Simulation summary

DFT-PBEsol run on monoclinic NiCu2 (C2/m) (remark: doubtful) finished: density of states within about 0.2 eV of the Fermi level = 0.717 states/eV per atom
optB88-vdW run on monoclinic Ni3Cu3Sn2 (Pm), +1.5% (001) biaxial strain finished: density of states within about 0.2 eV of the Fermi level = 0.529 states/eV per atom
WC run on rhombohedral HfWCN (R3m), 5 GPa finished: density of states within about 0.2 eV of the Fermi level = 0.307 states/eV per atom, mean Fermi velocity = 6.595 10⁵ m/s
DFT-PBE run on orthorhombic Mn3Co (Cmmm) (remark: doubtful) finished: density of states within about 0.2 eV of the Fermi level = 1.618 states/eV per atom, mean Fermi velocity = 2.245 10⁵ m/s, spin polarisation near the Fermi level = -1.83 %, largest spin moment on one atom = 1.587 μB
PW91 run on damiaoite (PtIn2) finished: density of states within about 0.2 eV of the Fermi level = 0.403 states/eV per atom, mean Fermi velocity = 10.86 10⁵ m/s
DFT (LDA) run on monoclinic AgCuS2 (P21/c), +2.4% (001) biaxial strain finished: density of states within about 0.2 eV of the Fermi level = 0.391 states/eV per atom
DFT-PBEsol run on cubic Zr2Ga6C (Fm-3m) finished: density of states within about 0.2 eV of the Fermi level = 0.584 states/eV per atom
DFT (LDA) run on hexagonal WBiI (P-6m2), 2 GPa finished: density of states within about 0.2 eV of the Fermi level = 0.915 states/eV per atom